DFT results

Y6ScAlN8 (R-3m) by r2SCAN meta-GGA => direction-averaged hole mass mh (harmonic mean) 0.426 m0
Mg2PbZn3Te6 (P3m1) by DFT-LDA => direction-averaged hole mass mh (harmonic mean) 0.468 m0
Mo2S3Se (P-3m1, No. 164), +1% biaxial strain parallel to (0001) by GFN1-xTB (tight binding) (remark: doubtful: it relaxed to a cell whose proportions differ from the given one's by over 8%) => direction-averaged hole mass mh (harmonic mean) 1.098 m0, E_strained − E_unstrained 2.017 meV/atom, mean in-plane stress σ∥ (positive = tensile) 1.718 GPa
SnSi3O8 (P3m1), on the lattice of GeSi3O8 by BLYP => direction-averaged hole mass mh (harmonic mean) 2.198 m0